Simulation summary

Crystal & Space group & Theory & Transverse elastic wave velocity in the polycrystal [km s⁻¹] & Elastic Debye temperature θ$_D$ [K] \\
\hline
Si4Ge3C & P-43m & PET-MAD-S 1.6 (machine-learned potential) & 4.079 & 513.7 \\
HfTiN$_2$ & No. 123 & DFT-r2SCAN & 4.297 & 643.9 \\